formula & system & theory & remark & transition-state destabilisation relative to the clean surface, both energies referenced to the gas (positive = less stable) [eV] \\
\hline
CH$_3$CH$_2$OH(ads) → CH$_3$CH$_2$O(ads) + H(ads) on MeCp-covered Rh(111) (1.9 MeCp/nm²) & 1.57 nm² surface supercell & rev-vdW-DF2 & this method missed its lab check on clean surfaces' barriers; it binds differently on the clean surface; the clean surface's cell may differ in width & -0.07 \\
reaction Ru(C6H6)(tmm)* → Ru(cyclo[CCHCHCHCHCH])(tmm)* + H* on Ru(0001) precovered with 3.1 tmm per nm² & 1.59 nm² cell, tmm: trimethylenemethane & optB88-vdW//rev-vdW-DF2 & the same calculation in rev-vdW-DF2 missed its lab check on clean surfaces' barriers; the barrier may be too high, as the path starts above the reactants' lowest state; it binds differently on the clean surface & 2.16 \\
HCHO(ads) → HCO(ads) + H(ads) on Me-amd-precovered (2.5 nm⁻²) Ir(111) & 1.61 nm² cell, Me-amd: N,N'-dimethylacetamidinate & rev-vdW-DF2 & this method missed its lab check on clean surfaces' barriers; the clean surface's value is doubtful; the clean surface's cell may differ in width & -0.10 \\
reaction CH$_3$CH(CH$_3$)OH* → CH$_3$CH(CH$_2$)OH* + H* on Mo(110) with 1.1 toluene per nm² preadsorbed & 1.75 nm² surface supercell & RPBE//rev-vdW-DF2 & the clean surface's cell may differ in width & 0.12 \\